Computed values

Within DFT (r2SCAN), orthorhombic SnAu$_6$In$_2$Sb (#25) (remark: doubtful) is found to have an energy of mixing from InAu3Sn and InAu3Sb in the Pmmn structure of -2.480 meV/atom.